Relaxed structures from a DFT study of the gas-phase reaction Hf(N(CH3)2)3Cp + cyclo[NHSiH2NHSiH2] → Hf(NHSiH2NHSiH2(cyclo[CHCHCHCHCH]))(N(CH3)2)3; second reactant: a molecular model of a silazane ring of two Si, surface modeled: silicon nitride

They can include metastable forms and fragments. Learned potentials proposed many of the starting structures.

A free molecule (11 C, 29 H, 1 Hf, 5 N and 2 Si atoms, singlet), relaxed in ωB97X-D3(BJ):
48
pbc="F F F"
Hf 0.398 0.349 1.084
C 1.723 2.585 -0.5
H 0.834 3.054 -0.045
H 2.618 3.057 -0.047
H 1.72 2.851 -1.576
N 1.702 1.15 -0.294
C 2.86 0.489 -0.855
H 2.808 -0.598 -0.682
H 3.804 0.86 -0.407
H 2.935 0.643 -1.951
C 0.819 0.348 4.048
H 1.521 -0.319 4.589
H 0.534 1.164 4.743
H -0.093 -0.24 3.844
N 1.389 0.852 2.814
C 2.599 1.608 3.032
H 3.013 1.955 2.073
H 3.381 1.001 3.535
H 2.427 2.501 3.669
C 1.679 -2.342 1.575
H 2.469 -1.582 1.703
H 1.612 -2.902 2.53
H 2.024 -3.053 0.797
N 0.421 -1.713 1.222
C -0.652 -2.672 1.101
H -1.626 -2.169 0.981
H -0.741 -3.307 2.006
H -0.516 -3.359 0.239
N -1.397 1.425 1.358
H -1.643 2.087 2.077
Si -2.324 1.09 -0.013
H -3.626 0.402 0.21
H -2.562 2.238 -0.931
N -1.214 -0.048 -0.78
H -1.562 -1.001 -0.764
Si -0.445 0.27 -2.307
H 0.788 -0.528 -2.485
H -0.202 1.721 -2.448
C -1.639 -0.284 -3.693
H -1.124 -0.079 -4.645
C -2.927 0.419 -3.448
H -3.086 1.486 -3.611
C -3.817 -0.464 -2.922
H -4.828 -0.232 -2.581
C -3.203 -1.788 -2.877
H -3.69 -2.691 -2.503
C -1.94 -1.708 -3.379
H -1.226 -2.527 -3.485
